First-principles data

[HSE06] Ge substituting for Si at the Er3Si5(0001)/Si(111) interface, incorporated dose: 1.3x10^14 at/cm2 (remark: an idealized interface; the same calculation in r2SCAN failed its lab check): Schottky barrier height for electrons = 0.17 eV, valence-band Schottky barrier = 0.98 eV
[r2SCAN with hybrid band edges] amorphous Ti0.8B0.2O1.63N0.18 on monolayer WS2 (remark: a learned potential made the glass; this method failed its lab check): Ec(insulator) - Ec(semiconductor) = 0.033 eV, Ev(semiconductor) - Ev(insulator) = 2.101 eV
[r2SCAN+rVV10 with HSE06 band edges] I41md NbAs(101) on Fm-3m HfO2(111) (remark: this method failed a lab check: a barrier's change between two metals on one substrate): n-type barrier height = 1.73 eV, p-type barrier height = 3.70 eV
[r2SCAN+rVV10 with HSE06 band edges] SmRh(100)/monoclinic HfO2(10-1) stack (remark: this method failed a lab check: a barrier's change between two metals on one substrate; 4f levels left out): n-type barrier height = 0.95 eV, p-type barrier height = 4.72 eV
[r2SCAN+rVV10 with HSE06 band edges] Pnma Co2Si(001) on R3m GeTe(11-20) (remark: this method failed a lab check: a barrier's change between two metals on one substrate): n-type barrier height = 0.56 eV
[r2SCAN+rVV10 with HSE06 band edges] YCo5(0001)/SiO2(101) (P41212) stack (remark: this method failed a lab check: a barrier's change between two metals on one substrate): n-type barrier height = 1.92 eV, p-type barrier height = 5.64 eV
[r2SCAN with HSE06 band edges] ErAs on 6H-SiC(0001) (remark: this method failed its lab check; 4f levels left out): n-type barrier height = 1.49 eV, p-type barrier height = 1.42 eV
[r2SCAN+rVV10 with HSE06 band edges] NiAl(110)/LaLuO3(100) stack (remark: this method failed a lab check: a barrier's change between two metals on one substrate): n-type barrier height = 3.28 eV, p-type barrier height = 3.28 eV
[r2SCAN with hybrid band edges] amorphous TiO2 gate dielectric on InGaSb2 (remark: a learned potential made the glass; this method failed its lab check): Ec(insulator) - Ec(semiconductor) = 1.469 eV, Ev(semiconductor) - Ev(insulator) = 3.071 eV
[r2SCAN+rVV10 with HSE06 band edges] Ta2GaC(0001)/Li2CeP2(0001) stack (remark: this method failed a lab check: a barrier's change between two metals on one substrate): n-type barrier height = 0.31 eV, p-type barrier height = 1.13 eV
[r2SCAN with HSE06 band edges] NbGe2/c-BN(001) (remark: this method failed its lab check): n-type barrier height = 2.76 eV, p-type barrier height = 3.02 eV
[r2SCAN with HSE06 band edges] Ni2Si on GaP(110) (remark: this method failed a lab check: a barrier's change between two contacts on one III–V crystal; this method failed a lab check: a barrier's change between two nitrides or other such compounds on Si or Ge): n-type barrier height = 1.17 eV, p-type barrier height = 1.06 eV
[r2SCAN with HSE06 band edges] Rh/InGaP2(110) (remark: this method failed a lab check: a barrier's change between two contacts on one III–V crystal; this method failed a lab check: a barrier's change between two nitrides or other such compounds on Si or Ge): n-type barrier height = 1.04 eV, p-type barrier height = 0.70 eV
[r2SCAN+rVV10 with HSE06 band edges] film of Pd(001) on HfO2(−111) (baddeleyite structure): n-type barrier height = 2.60 eV
[r2SCAN+rVV10 with HSE06 band edges] P42/mnm TaO2(100) on Ia-3 Dy2O3(110) (remark: this method failed a lab check: a barrier's change between two metals on one substrate; 4f levels left out): n-type barrier height = 1.69 eV, p-type barrier height = 3.80 eV
[r2SCAN with hybrid band edges] amorphous Sc0.5Si0.5O1.07N0.46 on GaN (remark: a learned potential made the glass; this method failed a lab check: barrier for electrons): Ec(insulator) - Ec(semiconductor) = 2.386 eV